tetragonal Ni6GeAs [P4/mmm] by N12 -> formation energy -0.40 eV atom⁻¹
rhombohedral Ti2InN [R3m], on the lattice of Hf2InN by HSE06 (remark: without LO-TO splitting) -> ω_max(Γ) 488 cm-1
tetragonal WO3 [P-421m] by HSE06 (remark: doubtful: two programs disagree under PBEsol) -> computed E_g 2.59 eV [measured: WO3 (phase not stated): band gap = 2.6 eV (direct)]
Au2SnS3 [Cc] by HSE06 -> computed E_g 1.82 eV
hexagonal Ti2Hf3CN4 [P-6m2] by rev-vdW-DF2 -> near-Fermi-level density of states (DOS, window half-width ≈ 0.2 eV) 0.780 states/eV per atom
tetragonal ZrTi2AlIn2 [I4/mmm] by PBEsol -> formation energy -0.32 eV atom⁻¹
B1 TaC, +1.5% uniaxial strain along [111] by HSE06 (remark: without LO-TO splitting) -> ω_max(Γ) 565 cm-1
Nb4Pt [Fmmm] by r2SCAN -> near-Fermi-level density of states (DOS, window half-width ≈ 0.4 eV) 0.988 states/eV per atom
tetragonal RbCl2 [I4/mmm] by HSE06 (remark: without LO-TO splitting) -> ω_max(Γ) 454 cm-1
rhombohedral EuOCl [R-3m] by HISS (remark: doubtful) -> computed E_g 4.54 eV
trigonal AuI [P-3m1] by HSE06+D3 -> computed E_g 1.30 eV
monoclinic La2Al2Se3S [Cm] by r2SCAN -> formation energy -1.60 eV atom⁻¹